Formula, System, Functional, Remark, Result
(100)-oriented Si₀.₅Ge₀.₅ with a 2×1 surface whose dimer atoms each carry one Cl, "etch step (*Si)SiCl3 + *Ge-Cl → *Si-*Ge + SiCl4(g), where the two that stay were already bonded before the step (SiCl4 leaving, with a neighbour's Cl; once the site has reacted with 2 HCl), at the Si that starts bonded to Cl at 2.04, Cl at 2.04, Cl at 2.04 and Si at 2.38 Å, whose 2.38 Å bond breaks, 1.22 nm² cell", transition-state theory on RPBE//r²SCAN+rVV10, r2SCAN+rVV10 missed its lab check on barriers; includes the strain of a crowded layer; one random arrangement of the alloy, "barrier-crossing rate constant at 25 °C, expressed as log10(k/s⁻¹) 0.8; barrier-crossing rate constant at 250 °C, expressed as log10(k/s⁻¹) 6.1; barrier-crossing rate constant at 600 °C, expressed as log10(k/s⁻¹) 9.0"
α-cristobalite SiO₂(101) with single silanols (one OH per surface Si) at 4.9 per nm², "reaction O-Co(C5H5)* + iPrOH → O-Co(OiPr)* + CpH (co-reactant's ligand exchange; following O-H* + CoCp2 → O-Co(C5H5)* + CpH; the grafted Co is bonded to one O and one OH of the surface), 1.63 nm² cell", transition-state theory on ωB97M-V//r²SCAN+rVV10, r2SCAN+rVV10 missed its lab check on barriers; a second program differs on some of this step's energies; the products lie above the transition state; the reference surface isn't in its lowest form; the reference surface relaxed to a lower form, log10 of the rate constant in s⁻¹ from the adsorbed state at 100 °C -2.9; log10 of the rate constant in s⁻¹ from the adsorbed state at 200 °C 0.2; log10 of the rate constant in s⁻¹ from the adsorbed state at 300 °C 2.3; log10 of the rate constant in s⁻¹ from the adsorbed state at 400 °C 3.7
Al(111) clean surface, "reaction OH* → O* + H* (ligand's decomposition on a metal; following H2O → OH* + H), 1.10 nm² cell", transition-state theory on rev-vdW-DF2//r²SCAN+rVV10, not checked against measurements, log10[k(100 °C)/s⁻¹] 4.6; log10[k(200 °C)/s⁻¹] 6.4; log10[k(300 °C)/s⁻¹] 7.5; log10[k(400 °C)/s⁻¹] 8.4
amorphous Si3N4 with 4.3 NH2 and 4.3 NH per nm², "etch step (*N)3Si(NH2) + HF(g) + NH3(g) → (*N)2SiF(NH2) + *NH + NH3(g) (HF breaking the Si-N back bond, with NH3 as the proton's relay), at the Si that starts bonded to N at 1.72, N at 1.75, N at 1.77 and N at 1.77 Å, whose 1.77 Å bond breaks, 1.16 nm² cell", transition-state theory on HSE06-D3(BJ)//r²SCAN+rVV10, "r2SCAN+rVV10 missed its lab check on barriers; a higher saddle may lie on the way; its edge-sharing tetrahedra may be unusually reactive; one patch of a glass that a learned potential made; one site of one small amorphous model; the barrier may be largely the molecule's release from another site; the surface is metastable, as it has a lower form", log10 of the rate constant in s⁻¹ for reaction from the adsorbed state at 25 °C -25.0; log10 of the rate constant in s⁻¹ for reaction from the adsorbed state at 250 °C -8.7; log10 of the rate constant in s⁻¹ for reaction from the adsorbed state at 600 °C -0.1
2×1-reconstructed clean Ge(001), "reaction InCl3(g) → InCl2* + Cl* (dissociative adsorption; the two halves go to neighbouring atoms of two dimers in one row) at whichever two nearby dimer atoms give the lowest path (bare Ge and bare Ge), 2.56 nm² cell", transition-state theory on rev-vdW-DF2//r²SCAN+rVV10, "r2SCAN+rVV10 missed its lab check on barriers; a lower path may exist; a state with two lone dangling bonds may have a lower, spin-polarized form; the saddle may be that of another motion", log10 of the rate constant in s⁻¹ from the adsorbed state at 300 °C 9.9; log10 of the rate constant in s⁻¹ from the adsorbed state at 400 °C 10.3; log10 of the rate constant in s⁻¹ from the adsorbed state at 500 °C 10.7
otherwise hydrogen-covered (0001) surface of AlN in its (2 × 2) reconstruction with nitrogen adatoms, "reaction C2H5* + H* → C2H6(g) (recombinative desorption) at an adatom and the nearest rest atom (N-C2H5 and Al-H), 1.00 nm² cell", transition-state theory on HSE06-D3(BJ)//r²SCAN+rVV10, r2SCAN+rVV10 missed its lab check on barriers; a lower path may exist, log10[k(1100 °C)/s⁻¹] 0.8; log10[k(1350 °C)/s⁻¹] 3.2; log10[k(1600 °C)/s⁻¹] 4.9
otherwise clean GaAs(110), "reaction SiH3* → SiH2* + H* (decomposition of an adsorbed fragment; the group's H moves to a surface Ga atom that is two bonds from its site, and its Si atom bonds to a surface As atom that is three or more bonds from its site) at two bonded surface atoms (Ga-SiH3 and As-H), 1.35 nm² cell", transition-state theory on HSE06-D3(BJ)//r²SCAN+rVV10, r2SCAN+rVV10 missed its lab check on barriers, log10[k(400 °C)/s⁻¹] 4.2; log10[k(550 °C)/s⁻¹] 5.6; log10[k(700 °C)/s⁻¹] 6.5
"hydroxylated ZrO₂(1̄11) of the monoclinic phase, with 2.3 terminal and 2.3 bridging OH groups and 2.3 H₂O per nm²", "reaction O-H* + TiCl4 → O-TiCl3* + HCl (first ligand exchange), 1.33 nm² cell", transition-state theory on r²SCAN+rVV10, this method missed its lab check on barriers; a lower path may exist; other bonds change too, log10 of the rate constant (s⁻¹) for reaction from the adsorbed state at 100 °C 0.2; log10 of the rate constant (s⁻¹) for reaction from the adsorbed state at 200 °C 2.8; log10 of the rate constant (s⁻¹) for reaction from the adsorbed state at 300 °C 4.5; log10 of the rate constant (s⁻¹) for reaction from the adsorbed state at 400 °C 5.7
"H-saturated Si(100)-2×1 (two H per dimer, one on each Si)", "reaction Si-H* + GaEt3 → Si-Et* + GaHEt2 (ligand's swap with surface hydrogen), 1.18 nm² cell", transition-state theory on HSE06-D3(BJ)//r²SCAN+rVV10, not checked against measurements, log10 of the rate constant (s⁻¹) for reaction from the adsorbed state at 100 °C -4.1; log10 of the rate constant (s⁻¹) for reaction from the adsorbed state at 200 °C -0.8; log10 of the rate constant (s⁻¹) for reaction from the adsorbed state at 300 °C 1.4; log10 of the rate constant (s⁻¹) for reaction from the adsorbed state at 400 °C 2.9
"hydroxylated α-Al₂O₃(0001), with 15.3 bridging OH per nm²", "reaction O-H* + O-Ga(OH)2* → (O)2Ga(OH)* + H2O (condensation; following O-H* + GaMe3 → O-GaMe2* + CH4 and then O-GaMe2* + H2O → O-GaMe(OH)* + CH4 and then O-GaMe(OH)* + H2O → O-Ga(OH)2* + CH4; the grafted Ga is bonded to one O and one OH of the surface), 1.37 nm² cell", transition-state theory on RPBE//r²SCAN+rVV10, not checked against measurements, lg(k/s⁻¹) for passage through the transition state at 100 °C 1.7; lg(k/s⁻¹) for passage through the transition state at 200 °C 4.0; lg(k/s⁻¹) for passage through the transition state at 300 °C 5.5; lg(k/s⁻¹) for passage through the transition state at 400 °C 6.5
"4H-SiC(000-1), with one H on each top C atom", "etch step (*Si)CH3 + *Si-H → *Si-*Si + CH4(g) (CH4 leaving, with a neighbour's H; once the site has reacted with 2 H2), 0.98 nm² cell", transition-state theory on HSE06-D3(BJ)//r²SCAN+rVV10 with a ωB97M-V cluster correction, r2SCAN+rVV10 missed its lab check on barriers; on the hexagonally stacked one of this polytype's two terraces, "barrier-crossing rate constant at 25 °C, expressed as log10(k/s⁻¹) -13.4; barrier-crossing rate constant at 250 °C, expressed as log10(k/s⁻¹) -1.6; barrier-crossing rate constant at 600 °C, expressed as log10(k/s⁻¹) 4.7"
"TiN(111), with a full layer of NH in the places of the next N", "reaction N-H* + Zr(NMe2)4 → N-Zr(NMe2)3* + HNMe2 (first ligand exchange), 0.93 nm² cell", transition-state theory on r²SCAN+rVV10, this method missed its lab check on barriers; a higher saddle may lie on the way; crowded by its periodic images, log10 of the rate constant in s⁻¹ from the adsorbed state at 100 °C 6.8; log10 of the rate constant in s⁻¹ from the adsorbed state at 200 °C 7.9; log10 of the rate constant in s⁻¹ from the adsorbed state at 300 °C 8.6; log10 of the rate constant in s⁻¹ from the adsorbed state at 400 °C 9.1
bare Cu(111), "reaction N2H4 → NHNH2* + H* (dissociative adsorption), 0.88 nm² cell", transition-state theory on r²SCAN+rVV10, this method missed its lab check on barriers, log10 of the rate constant in s⁻¹ from the adsorbed state at 400 °C 5.3
clean Ge(001)-(2×1) apart from the reaction site, "reaction F* + H* → HF(g) (recombinative desorption) at the two atoms of one dimer (Ge-F and Sn-H), 2.56 nm² cell", transition-state theory on HSE06-D3(BJ)//r²SCAN+rVV10, r2SCAN+rVV10 missed its lab check on barriers, log10[k(300 °C)/s⁻¹] -1.5; log10[k(400 °C)/s⁻¹] 0.7; log10[k(500 °C)/s⁻¹] 2.3
unpassivated clean InN(112̄0) surface, "reaction Mg(C5H5)2(g) → MgC5H5* + C5H5* (dissociative adsorption; MgC5H5 goes to the N atom and C5H5 to the In atom) at two top atoms that face each other across a trough (bare In and bare N), 1.40 nm² cell", transition-state theory on RPBE//r²SCAN+rVV10, r2SCAN+rVV10 missed its lab check on barriers; a higher saddle may lie on the way; a lower path may exist; the saddle may be that of another motion, log10 of the rate constant in s⁻¹ from the adsorbed state at 400 °C 4.5; log10 of the rate constant in s⁻¹ from the adsorbed state at 550 °C 6.1
"amorphous Si₂N₂O surface with 1.7 NH₂/nm², 3.4 OH/nm² and 3.4 NH/nm²", "etch step (*N)(*O)2SiF + HF(g) + H2O(g) → (*N)(*O)SiF2 + *OH + H2O(g) (HF breaking the Si-O back bond, with H2O as the proton's relay), at the Si that starts bonded to F at 1.59, O at 1.62, O at 1.62 and N at 1.70 Å, whose 1.62 Å bond breaks, 1.18 nm² cell", transition-state theory on rev-vdW-DF2//r²SCAN+rVV10, "r2SCAN+rVV10 missed its lab check on barriers; a higher saddle may lie on the way; a lower path may exist; its edge-sharing tetrahedra may be unusually reactive; one patch of a glass that a learned potential made; one site of one small amorphous model; the surface is metastable, as it has a lower form", log10 of the rate constant in s⁻¹ for reaction from the adsorbed state at 25 °C -22.4; log10 of the rate constant in s⁻¹ for reaction from the adsorbed state at 250 °C -7.8; log10 of the rate constant in s⁻¹ for reaction from the adsorbed state at 600 °C -0.1
bare GaP(110) surface, "etch step *GaF2 + HF(g) → *GaF2-F + H (on 1 P), where F is shared with Ga (HF splitting its H-F bond; once the site has reacted with 2 HF), 1.25 nm² cell", transition-state theory on r²SCAN+rVV10, not checked against measurements; a barrierless path may exist, "log10 kf (s⁻¹) at 25 °C, from an intermediate over the barrier 3.4; log10 kf (s⁻¹) at 250 °C, from an intermediate over the barrier 7.3; log10 kf (s⁻¹) at 600 °C, from an intermediate over the barrier 9.3"
hydroxylated anatase TiO₂(001) surface with a terminal OH density of 4.7 nm⁻², "reaction O-TiF3* + H2O → O-TiF2(OH)* + HF (co-reactant's ligand exchange; following O-H* + TiF4 → O-TiF3* + HF; the grafted Ti is bonded to one O and one OH of the surface), 1.28 nm² cell", transition-state theory on ωB97M-V//r²SCAN+rVV10, r2SCAN+rVV10 missed its lab check on barriers; the products lie above the transition state, log10 of the rate constant in s⁻¹ from the adsorbed state at 300 °C 5.0; log10 of the rate constant in s⁻¹ from the adsorbed state at 400 °C 6.0